Simulation summary

At the HSE06 level, elpasolite CuKCs2F6 shows an a of 9.026 Å, a calculated density of 4.357 g/cm³, a mean nearest-neighbor separation of 2.234 Å, a shortest Cs nearest-neighbour distance of 3.211 Å and a first-shell Cs bond distance (max.) of 3.211 Å. In the lab, CuKCs2F6 (Fm-3m) shows a = 8.894 Å (diffraction).